Q: What does PET-OMat-S (machine-learned potential) give for KTlSn2Br6 (R3)?
A: The energy of formation is -1.1 eV/atom.